DFT results

crystal, space group, system, method, remark, result
the reaction AlH2(EtCp)* → AlH2* + (EtCp)* on Al/Ni-terminated NiAl(110), -, -, RPBE//rev-vdW-DF2, "the saddle has no imaginary mode on a rigid slab; the barrier may be far too high, as the path may not begin at the reactant's lowest pose; DFT didn't follow the whole path; the saddle is mainly another motion than the bond's breaking", "forward barrier E_a,fwd, referenced to the adsorbed reactant 1.30 eV; TS energy vs. gas-phase reactant 0.06 eV"
reaction 2 Ru(C6H6)(chd)(g) + 6 SiH3Cl(g) → Ru2Si3(s) + 2 C6H6(g) + 3 SiCl2(g) + 6 C2H2(g) + 11 H2(g), -, "chd: 1,3-cyclohexadiene", r2SCAN+rVV10//rev-vdW-DF2, "this method missed its lab check, putting depositions too far uphill", "reaction energy (electronic) 14.47 eV; Δ_rG at 200 °C, p_i = 1 bar for every gas 3.74 eV; Δ_rG at 300 °C, p_i = 1 bar for every gas 1.80 eV; Δ_rG at 400 °C, p_i = 1 bar for every gas -0.16 eV"
"hydroxylated monoclinic ZrO2(-111), with 4.5 bridging OH per nm²", -, "reaction O-H* + Hf(NMe2)4 → O-Hf(NMe2)3* + HNMe2 (Hf(NMe2)4 = tetrakis(dimethylamido)hafnium), 1.33 nm² cell, gas at 10 Pa", transition-state theory on optB88-vdW//r2SCAN+rVV10, r2SCAN+rVV10 missed its lab check on sticking probabilities, common logarithm of the rate coefficient for the reverse process (per second) at 250 °C 6.7; log10 γ (γ = reaction probability per collision) at 250 °C 0.0
amorphous oxide with a metal composition of In:Ga:Zn = 2:2:1, -, "O atom (bonded to 1 In and 2 Ga at 1.85 to 2.16 Å), defect-free, quenched sample 2", r2SCAN, such values missed their lab check; a learned potential made the glass, C_Q (e²qQ/h) of ¹⁷O 5.43 MHz; quadrupole asymmetry parameter η 0.16
zinc blende AlAs, No. 216, C incorporated on the Al sublattice (C(Al)), HSE06, this method missed its lab check on levels, ZPL position for hole capture by a center of charge 0 1.35 eV; lattice relaxation energy for hole capture by the 0 charge state 0.21 eV; average phonon energy for hole capture in charge state 0 38 meV; lower bound on the Huang–Rhys factor S for hole capture in charge state 0 5.7; classical hole capture barrier (q = 0) 1.50 eV; vertical emission energy for radiative hole capture by the 0 state 1.13 eV
Ge (Fd-3m) with P on 1.85% of the Ge sites (8.1×10²⁰ cm⁻³), -, "periodic array of neutral dopants, at the undoped r2SCAN lattice, no spin-orbit coupling, conduction band edge taken at L", LAK on r2SCAN geometries, not checked against measurements, energy shift on doping of the lowest component of the split conduction band minimum -0.149 eV; spectral weight of the lowest sublevel of the split CBM 88 %; shift of the second-lowest split CBM level upon doping 0.436 eV; spectral weight of the second-lowest sublevel of the split CBM 11 %
alpha-Ga₂O₃, -, "Cl incorporated on the O sublattice (Cl(O)), in the growth that favours it most, with chemical potentials relative to the elements of -1.77 eV for Cl and -3.34 eV for O", r2SCAN with HSE06 band edges + a hydrogenic model with r2SCAN's band mass, not converged with the cell's size; not checked against measurements, formation energy in the 0 charge state with the Fermi level at the valence band maximum 3.86 eV
an O vacancy in amorphous In-Ga-Zn oxide (In:Ga:Zn = 1:2:1), -, "171-atom sample no. 6, Fermi level at the conduction band minimum, against ½O2", DD-PBE0, a learned potential made the glass; not checked against measurements, E_f at the most stable site (q = +2) 3.37 eV; E_f at the most stable site (q = 0) 2.52 eV
elementary step SiCl₂F* → SiClF* + Cl* at the Ni/Si-terminated (111) surface of NiSi, -, -, rev-vdW-DF2, -, "stretched Si-Cl bond length in the TS geometry (bond breaking) 3.07 angstrom; imaginary frequency of the transition state (magnitude, rigid slab) 43 1/cm; Bader charge on the adsorbate in the transition state (net) -0.48 e; ZPVE correction to the forward barrier height -0.02 eV"
reaction Mo((CH3)3CN)(NH2)* → Mo((CH3)3CN)* + NH2* on Mo/N-terminated β-Mo2N(001), -, -, rev-vdW-DF2, this method puts whole depositions too far uphill; the program warned about an electronic state, ΔE_rxn (species adsorbed separately) 1.15 eV
the reaction PF2O* → PF2* + O* on Ru(0001), -, -, rev-vdW-DF2, this method missed its lab check, "forward barrier E_a,fwd, referenced to the adsorbed reactant 1.11 eV"
reaction Li(OH)(g) + e⁻ → Li⁺(g) + OH⁻(g) + e⁻, -, -, CCSD(T)//ωB97X-D3(BJ), not checked against measurements, "E_th (thermochemical, 0 K) 8.03 eV"
gas-phase reaction BaF₂⁻ → BaF⁻ + F, -, -, ωB97M-V//ωB97X-D3(BJ), not checked against measurements, energy change on dissociation at 0 K 5.76 eV
WSi₂, No. 139, "Mo substituting for W at the (110) stacking fault, with a shift of 1/4[1-11]", r2SCAN, not checked against measurements, "E_seg at the site nearest the fault plane, negative for binding -0.067 eV"
CsCl-type NiAl(110) / one sheet of graphene / CsCl-type NiAl(110) junction, -, "listed from the bottom up, matched at 8:18:8 surface cells, strained by up to 1.4%, close-packed rows parallel, taking the sheet's zigzag rows", r2SCAN + Landauer transport, this method missed its lab check on sharp joins of pure metals; an idealized interface; a lower structure may exist, ASR (area-specific resistance) 33.7 fΩ m²; mean electron reflectance 97.2 %; ballistic Landauer conductance per unit area 0.02880 ×10¹⁵ S/m²
isolated F adatom on the clean p(2×2) buckled-dimer Si(100) surface, -, -, transition-state theory on r2SCAN+rVV10, "this method missed its lab check on barriers; may depend on the cell and k-mesh; the prefactor is assumed, and may be tenfold off", per-path rate constant for hopping in the lowest-barrier direction at 25 °C 3.9e-20 s⁻¹; per-path rate constant for hopping in the lowest-barrier direction at 100 °C 1.5e-13 s⁻¹; per-path rate constant for hopping in the lowest-barrier direction at 250 °C 4.8e-06 s⁻¹; per-path rate constant for hopping in the lowest-barrier direction at 400 °C 0.077 s⁻¹